Computed values

WC predicts that TaSbS₅ in I4mm has a density of states N(E) averaged over approximately EF ± 0.2 eV of 0.427 states/eV per atom.
DFT-PBE predicts that Pb2SbVO6 in Pmm2 has a density of states N(E) averaged over approximately EF ± 0.2 eV of 0.290 states/eV per atom, a spin polarization near the Fermi level of 70.24 % and a maximum local spin moment of 0.492 μ_B.
revPBE predicts that NiAg in Cmmm (remark: doubtful) has a density of states N(E) averaged over approximately EF ± 0.2 eV of 0.987 states/eV per atom and a spin polarization near the Fermi level of -46.58 %.
DFT-PBEsol predicts that B2 cobalt aluminide in Pm3̄m has a density of states N(E) averaged over approximately EF ± 0.2 eV of 0.418 states/eV per atom and a Fermi velocity averaged over the Fermi surface of 3.232 10⁵ m/s.